Computed values

α-quartz silicon(IV) oxide (P3221), P–S defect pair (PSi–SO), charge -1, C1 symmetry / HSE06 at r²SCAN's lattice (remark: further local modes may be missing) / average P–O bond length over 3 bonds to the defect P 1.646 Å